When the NbOI2-type NbOCl2 monolayer (under +4% biaxial strain, homogeneous polarization switching with fixed lattice constants) is calculated with r2SCAN+rVV10 (remark: not checked against measurements), the switching barrier is 176.40 meV per 8-atom cell.